| crystal | system | functional | remark | result |
|---|---|---|---|---|
| O diffusion along the Σ5 (001) twist grain boundary in fcc Ir | - | PBEsol | the same calculation in r2SCAN missed its lab check | sum of migration energy along [310] and any defect formation energy 1.63 eV; sum of migration energy along [$\bar{1}$30] and any defect formation energy 1.63 eV; activation energy in the easiest direction minus the bulk value -1.03 eV; Q$_{gb}$ − Q$_v$ + E$_{seg}$ (minimum over directions, E$_{seg}$ < 0 for segregation) -2.55 eV |
| diffusion of Bi through the fcc Rh lattice | - | r2SCAN | this method missed its lab check | activation energy for diffusion (including any defect formation energy) 3.18 eV |
| Cl diffusion along the Σ27 (115)[1-10] symmetric tilt grain boundary in fcc Cu | - | r2SCAN | this method missed its lab check | sum of migration energy along [1$\bar{1}$0] and any defect formation energy 0.98 eV; sum of migration energy along [55$\bar{2}$] and any defect formation energy 1.30 eV; activation energy in the easiest direction minus the bulk value -0.46 eV; Q$_{gb}$ − Q$_v$ + E$_{seg}$ (minimum over directions, E$_{seg}$ < 0 for segregation) -0.98 eV |
| boundary diffusion of Ni in hcp Ru along the (11$\bar{2}$4)[1$\bar{1}$00] symmetric tilt boundary | - | PBEsol | the same calculation in r2SCAN missed its lab check | sum of migration energy along [1$\bar{1}$00] and any defect formation energy 2.58 eV; sum of migration energy along [22$\bar{4}$$\bar{3}$] and any defect formation energy 2.25 eV; activation energy in the easiest direction minus the bulk value -2.86 eV; Q$_{gb}$ − Q$_v$ + E$_{seg}$ (minimum over directions, E$_{seg}$ < 0 for segregation) -3.28 eV |
| W transport along the coincidence interface of Ru(0001) with TiN(111), N-terminated | 16:13 lattice match, 13.9° rotation, strains of 0.3% and 0.3% in TiN | r2SCAN | this method missed its lab check; an idealized interface | sum of migration energy along [2$\bar{1}$$\bar{1}$0] and any defect formation energy 3.48 eV; sum of migration energy along [01$\bar{1}$0] and any defect formation energy 3.48 eV; activation energy in the easiest direction minus the bulk value -1.79 eV; Q$_{gb}$ − Q$_v$ + E$_{seg}$ (minimum over directions, E$_{seg}$ < 0 for segregation) -2.66 eV |
| diffusion of oxygen atoms through the body-centred cubic niobium lattice | - | r2SCAN | this method missed its lab check | activation energy for diffusion (including any defect formation energy) 1.10 eV |
| C diffusion along the coincidence interface of Ir(111) with N-terminated WC-type TaN(0001) | matched at 16:13 surface cells, rotated by 13.9°, TaN strained by 2.7% and 2.7% | PBEsol | the same calculation in r2SCAN missed its lab check; an idealized interface | sum of migration energy along [$\bar{1}$01] and any defect formation energy 1.48 eV; sum of migration energy along [1$\bar{2}$1] and any defect formation energy 1.48 eV; activation energy in the easiest direction minus the bulk value -0.25 eV; Q$_{gb}$ − Q$_v$ + E$_{seg}$ (minimum over directions, E$_{seg}$ < 0 for segregation) -1.91 eV |
| Cl diffusion along the Σ11 (113)[1-10] symmetric tilt grain boundary in bcc Mo | - | RPBE | the same calculation in r2SCAN missed its lab check | sum of migration energy along [1$\bar{1}$0] and any defect formation energy 0.87 eV; sum of migration energy along [33$\bar{2}$] and any defect formation energy 3.36 eV; activation energy in the easiest direction minus the bulk value -2.12 eV; Q$_{gb}$ − Q$_v$ + E$_{seg}$ (minimum over directions, E$_{seg}$ < 0 for segregation) -4.33 eV |